DFT results

* PdAl in P2$_{1}$3: r2SCAN bulk modulus K 166 GPa
* Y$_{3}$ZrN$_{4}$ in Cmmm: r2SCAN+rVV10 bulk modulus K 197 GPa